hexagonal La₂O₃ (P3̄m1, trigonal), Ni incorporated on the La sublattice (Ni_La), total spin moment of 2 μB in the -1 charge state and 1 μB in the -2 charge state, with a metastable structure in the -2 charge state; DD-r2SCAN (remark: it has rearranged away from the named sites; such values missed their lab check); vertical photoionization energy (electron release from charge -2): 3.11 eV
orthorhombic HfO₂ (Pca2₁, orthorhombic), F incorporated on the O sublattice next to F incorporated on the O sublattice (F_O–F_O), charge -1, spin 1/2, on the O site with 3 Hf at a mean 2.10 Å and the O site with 4 Hf at a mean 2.18 Å, about C1 symmetry, nucleus: Hf with 7 O at 2.03 to 2.27 Å, 5.87 Å from the atom with the most spin; DD-PBE0 on HSE06 geometries (remark: hardly checked against measurements for such a metal; this charge is never the stable one; the electron may be partly the host's own; the orbital term is left out, and may be large; the isotropic part lacks core polarization); isotropic ¹⁷⁷Hf hyperfine coupling a: 9.18 MHz; axial ¹⁷⁷Hf hyperfine coupling b (A∥ = a + 2b): 0.34 MHz
Mo_4 on clean β-Si₃N₄(0001), lowest-energy structure found, unreacted with the surface; rev-vdW-DF2 (remark: the same calculation in r2SCAN+rVV10 missed its lab check; an atom lies within the surface; includes a change of depth between the clusters; the intact adatom is only metastable; the surface is metastable, as it has a lower form); energy to detach one atom as an isolated adatom: -0.08 eV
ferroelectric LiTaO₃, Ni incorporated on the Li sublattice (Ni_Li); DD-RSH-CAM (remark: this method missed its lab check on levels); emission width at 300 K (electron capture at charge +2): 0.73 eV
Ru(0001), with a quarter layer of O in hcp hollows (2×2), band of the bend of CH bonded to two C and Ru (mixed with the C-C stretch of CH bonded to two C and Ru; the 3rd highest in wavenumber of 5 such; 6 modes per cell) at the reacting site after the step RuCp2 → C10H9Ru* + H* (RuCp2 dissociates at a C-H bond of a ring), 1.0 nm² supercell; DFT (PBEsol) (remark: not checked against measurements; the product may have lower forms); infrared intensity (per cell, field normal to the surface): 2.5 km/mol
substitutional Mg at the Σ5(210)[001] symmetric tilt grain boundary in fcc Cu, one Mg per 0.14 nm² of grain boundary, 0 K tensile test along the boundary normal without Poisson contraction, 30-site bicrystal, smallest width 3.6 Å, boundary separation 12 Å, strain referenced to the pristine bicrystal length, tensile positive; r2SCAN meta-GGA; normal stress (at 0% strain): -6.3 GPa; normal stress (at 3% strain): -0.7 GPa; normal stress (at 6% strain): 4.1 GPa; normal stress (at 9% strain): 8.2 GPa; normal stress (at 12% strain): 11.3 GPa; normal stress (at 15% strain): 12.7 GPa
lithium and tantalum co-doped zinc blende GaN, 8.33 at.% Li and 8.33 at.% Ta on the cation sublattice, relaxed lattice parameters and positions (zero stress), one Ga₄₀Li₄Ta₄N₄₈ SQS, no configurational averaging; r2SCAN meta-GGA (remark: not checked against measurements); energy relative to the wurtzite phase: -19.2 meV per formula unit
(101̄0) face of α-quartz SiO₂ carrying 7.6 vicinal silanol groups per nm², etch step (*O)SiF3 + HF(g) + NH3(g) → *OH + NH3(g) + SiF4(g) (HF breaking the last Si-O back bond, with NH3 as the proton's relay; once the site has reacted with 2 HF), 1.31 nm² supercell; HSE06-D3(BJ)//r2SCAN+rVV10 with a CCSD(T) cluster correction (remark: not checked against measurements; a better way to the gas may need less); desorption energy of both gaseous products: 0.95 eV